Computed values

At the r2SCAN+rVV10 level, a single Rh adatom at a close-packed step of W(110) (remark: the slab's magnetism may be an artefact) shows a relative energy of the lower-edge step site (terrace = 0) of -0.134 eV.

At the RPBE level, Mo adatom at a close-packed Ta(110) step shows a relative energy of the lower-edge step site (terrace = 0) of -1.054 eV.

According to r2SCAN+rVV10, a single Rh adatom at an A step (with a square microfacet), with Cu in every second site of its edge, of Rh(111) (remark: the slab's magnetism may be an artefact; the added element's arrangement is assumed) has a relative energy of the lower-edge step site (terrace = 0) of -1.056 eV.

At the GGA-PBEsol level, a single Cu adatom at an A-type step on Cu(111) with Si in every other edge site (remark: the added element's arrangement is assumed) shows a relative energy of the lower-edge step site (terrace = 0) of -0.765 eV.

At the r2SCAN+rVV10 level, a single Ru adatom at a type-A step edge (square microfacet) of Ru(0001) with every third edge atom replaced by Al (remark: the slab's magnetism may be an artefact; the added element's arrangement is assumed) shows a relative energy of the lower-edge step site (terrace = 0) of -1.202 eV.

According to RPBE, a single Ir adatom at an A step (with a square microfacet), with Bi in every second site of its edge, of Ir(111) (remark: the adatom is metastable, as it's lower once it enters or rearranges the surface; the added element's arrangement is assumed) has a relative energy of the lower-edge step site (terrace = 0) of -1.052 eV.

At the r2SCAN+rVV10 level, a single molybdenum adatom at the B-type step edge, with its triangular microfacet, on aluminum (111) (remark: the adatom is metastable, as it's lower once it enters or rearranges the surface; functionals disagree on its spin) shows a relative energy of the lower-edge step site (terrace = 0) of -1.450 eV.

According to r2SCAN+rVV10, a single Pd adatom at an A step (with a square microfacet) of Pd(111) (remark: the slab's magnetism may be an artefact) has a relative energy of the lower-edge step site (terrace = 0) of -0.825 eV.

According to RPBE, a single silver adatom at the B-type step edge, with its triangular microfacet, on cobalt (0001) has a relative energy of the lower-edge step site (terrace = 0) of -0.255 eV.

According to RPBE, a homoepitaxial Mo adatom at a close-packed step of Mo(110), Ru solute atoms sitting in every other site of the step edge (remark: the added element's arrangement is assumed) has a relative energy of the lower-edge step site (terrace = 0) of -0.366 eV.

According to RPBE, a single Ru adatom at a B step (with a triangular microfacet) of Ni(111) (remark: the adatom is metastable, as it's lower once it enters or rearranges the surface) has a relative energy of the lower-edge step site (terrace = 0) of -0.903 eV.

At the GGA-PBEsol level, an Ag monomer at an A step, the kind with square microfacets, on Ag(111) shows a relative energy of the lower-edge step site (terrace = 0) of -0.536 eV.